{"formula": "Mn2STe", "sg": "Cm", "xc": "DFT (PBEsol)", "volume [Å³ per atom]": 21.4}
{"formula": "AlNbO4 (aluminum niobate)", "sg": "P-4m2", "case": "at 5 GPa", "xc": "DFT (PBEsol)", "volume [Å³ per atom]": 9.5}
{"formula": "CrNbO4 (chromium niobate)", "sg": "Cmmm", "case": "spins alternating (010) planes", "xc": "DFT (PBE)", "volume [Å³ per atom]": 11.0}
{"formula": "InBNP", "sg": "P3m1", "case": "at 5 GPa", "xc": "DFT (PBE)", "volume [Å³ per atom]": 13.6}